Computed values

Crystal, Case, Theory, Remark, d_min(S_ads-Zr_surf) [Å], "Closest H···O hydrogen-bonding contact, adsorbate S-H as donor [Å]", Largest S-H bond length change upon adsorption [Å], Largest S-C bond length change upon adsorption [Å]
"BuSH adsorbed on hydroxylated monoclinic ZrO2(-111), with 4.5 bridging OH per nm²", "coverage 0.75 per nm², intact", r2SCAN+rVV10, "at best metastable, as a reacted form is lower in r2SCAN+rVV10; a bond of the surface opens", 2.83, 1.67, 0.061, 0.012